Crystal  Case  Functional  Remark  Result
polar orthorhombic (Pca21) ZrO2 with N on 1.56% of the anion sites and F on 1.56% of the anion sites  stress-free, Zr32O62NF cell  r²SCAN+rVV10  -  Z*(Zr), mean 5.36 e; Z*(O), mean -2.69 e; Z*(N), mean -3.26 e; Z*(F), mean -1.62 e
monoclinic (P21/c) ZrO2  clamped to the polar phase's (111) plane at -1% biaxial strain, in its own lowest orientation  r²SCAN+rVV10  the monoclinic phase is strongly distorted  Z*(Zr), mean 5.34 e; Z*(O), mean -2.67 e
tetragonal P42/nmc phase of ZrO₂ with 1.56% of the O sublattice left vacant without charge compensation  clamped to the polar phase's (111) plane at +2% biaxial strain, in its own lowest orientation, Zr32O63 cell  r²SCAN+rVV10  -  Z*(Zr), mean 5.36 e; Z*(O), mean -2.72 e
monoclinic (P21/c) ZrO2 with N on 6.25% of the anion sites and compensating vacancies on 3.12% of the O sites  stress-free, Zr32O58N4 cell  r²SCAN+rVV10  -  Z*(Zr), mean 5.23 e; Z*(O), mean -2.66 e; Z*(N), mean -3.24 e
ferroelectric orthorhombic phase of HfO₂ with 75% Zr on cation sites, the dopants filling neighbouring cation layers perpendicular to [010] one after another  stress-free, Zr24Hf8O64 cell  r²SCAN+rVV10  -  Z*(Zr), mean 5.35 e; Z*(Hf), mean 5.29 e; Z*(O), mean -2.67 e
tetragonal P42/nmc phase of ZrO₂ with 1.56% of the O sublattice left vacant without charge compensation  stress-free, Zr32O63 cell  r²SCAN+rVV10  -  Z*(Zr), mean 5.41 e; Z*(O), mean -2.75 e
monoclinic (P21/c) HfO2 with Zr on 50% of the cation sites, with the dopants filling adjacent cation planes in turn, normal to the polar phase's c axis  stress-free, Hf16Zr16O64 cell  r²SCAN+rVV10  -  Z*(Zr), mean 5.24 e; Z*(Hf), mean 5.20 e; Z*(O), mean -2.61 e
Zr:HfO₂ in the monoclinic P21/c structure at 25% cation substitution, the dopants filling consecutive adjacent cation planes normal to the polar phase's c axis  stress-free, Hf24Zr8O64 cell  r²SCAN+rVV10  -  Z*(Zr), mean 5.21 e; Z*(Hf), mean 5.17 e; Z*(O), mean -2.59 e